r²SCAN+rVV10 predicts that a neutral indium vacancy (V_{In}) in In2MnZr6 (P-62m, No. 189) (cell size N_atoms = 27) has a DOS within ~0.4 eV of E_F of 1.106 states/eV per atom.

DFT-r2SCAN predicts that a manganese atom occupying a nickel lattice site (Mn_{Ni}) in Al2NiW (Fm-3m, No. 225) (12.5% Mn-doped) has a DOS within ~0.4 eV of E_F of 0.648 states/eV per atom, a spin polarization near E_F of -17.89 % and a maximum local spin moment of 3.005 Bohr magnetons.

optB88-vdW gives a scandium atom occupying a tantalum lattice site (Sc_{Ta}) in RhVTa2 (P42/mmc, No. 131) (1/16 substitution) a DOS within ~0.4 eV of E_F of 0.876 states/eV per atom.

OFR2 gives Rh2SrSiGe (I4mm, No. 107) a DOS within ~0.4 eV of E_F of 0.347 states/eV per atom.

DFT-HSE06 predicts that a gallium atom occupying an arsenic lattice site (Ga_{As}) in RuTaBaAs2 (I-4m2, No. 119) (1/10 substitution) has a DOS within ~0.4 eV of E_F of 0.329 states/eV per atom.

HISS gives GaV3N (Cmcm, No. 63) a DOS within ~0.4 eV of E_F of 0.431 states/eV per atom.

r²SCAN-L gives a neutral strontium vacancy (V_{Sr}) (20-fold site) in Pt3Sr (R-3m, No. 166) (cell size N_atoms = 36) a DOS within ~0.4 eV of E_F of 0.606 states/eV per atom.

DFT-PBEsol predicts that a phosphorus atom occupying an oxygen lattice site (P_{O}) (site 3 of 3) in VHf3O8 (C2/m, No. 12) (1/32 substitution) has a DOS within ~0.4 eV of E_F of 0.257 states/eV per atom, a spin polarization near E_F of 87.40 %, a cell spin magnetic moment of 3 Bohr magnetons and a maximum local spin moment of 0.869 Bohr magnetons.

DFT-HSE06 gives a neutral magnesium vacancy (V_{Mg}) (site 1 of 2) in AgPd12Mg3 (P4/mmm, No. 123) (cell size N_atoms = 32) a DOS within ~0.4 eV of E_F of 0.678 states/eV per atom.

optB88-vdW predicts that W3TaS2Se6 (P-6m2, No. 187) has a DOS within ~0.4 eV of E_F of 0.179 states/eV per atom, an arithmetic mean of the Voigt and Reuss shear moduli of 30.27 GPa, a Hill Young's modulus E_H of 75.57 GPa, an elastic constant C11 of 182.7 GPa, an elastic constant C12 of 48.62 GPa and an elastic constant C13 of 10.45 GPa.

HISS gives AlNi4Ge (Pmc21, No. 26) a DOS within ~0.4 eV of E_F of 0.244 states/eV per atom.

DFT-PBEsol predicts that a neutral nickel-on-magnesium antisite (Ni_{Mg}) in In3Ni3Mg2 (P63/mcm, No. 193) (cell size N_atoms = 32) has a DOS within ~0.4 eV of E_F of 0.515 states/eV per atom.

DFT-PBEsol predicts that Nb substituting for V in V3Ni (Pm-3n) (1 in 24) has a DOS within ~0.4 eV of E_F of 1.320 states/eV per atom.

DFT-PBEsol gives a zirconium atom occupying a scandium lattice site (Zr_{Sc}) (next to 1 Pd, 4 Rh and 3 Zn) in ZnPdRh2Sc4 (R-3m, No. 166) (1/16 substitution) a DOS within ~0.4 eV of E_F of 0.630 states/eV per atom.

DFT-PBEsol predicts that a neutral carbon vacancy (V_{C}) in Y3MgC (Pm-3m, No. 221) (cell size N_atoms = 40) has a DOS within ~0.4 eV of E_F of 1.066 states/eV per atom.

rVV10 gives a bismuth atom occupying a tellurium lattice site (Bi_{Te}) (site 1 of 3) in In4SSe2Te3 (Cm, No. 8) (1/9 substitution) a DOS within ~0.4 eV of E_F of 0.321 states/eV per atom.

DFT-r2SCAN predicts that Ga3Co2 (P-3m1, No. 164) has a DOS within ~0.4 eV of E_F of 0.743 states/eV per atom.

DFT-PBEsol predicts that PdCoGe4 (R-3m, No. 166) (remark: doubtful: it relaxed to a cell whose proportions differ from the given one's by over 8%) has a DOS within ~0.4 eV of E_F of 0.374 states/eV per atom.

SG4 predicts that Ca3ScAu4 (P4/mmm) has a DOS within ~0.4 eV of E_F of 0.602 states/eV per atom.

DFT-HSE06 gives neutral carbon at an interstitial site (C_{i}) in Ta2Ti3Ge3 (P63/mcm, No. 193) (cell size N_atoms = 32) a DOS within ~0.4 eV of E_F of 0.430 states/eV per atom.

r²SCAN+SOC gives a neutral aluminum-on-ruthenium antisite (Al_{Ru}) in AlZnPtRu (F-43m, No. 216) (cell size N_atoms = 32) a DOS within ~0.4 eV of E_F of 0.237 states/eV per atom.

BLYP predicts that TaCo4Ag (F-43m) has a DOS within ~0.4 eV of E_F of 1.275 states/eV per atom, a spin polarization near E_F of -45.25 % and a maximum local spin moment of 0.753 Bohr magnetons.

DFT-PBEsol gives a silver atom occupying a ruthenium lattice site (Ag_{Ru}) in RuTa5 (P4/mmm, No. 123) (1/4 substitution) a DOS within ~0.4 eV of E_F of 0.835 states/eV per atom.

DFT-r2SCAN gives a neutral carbon vacancy (V_{C}) in Zr3CN2 (P-6m2, No. 187) (cell size N_atoms = 36) a DOS within ~0.4 eV of E_F of 0.279 states/eV per atom.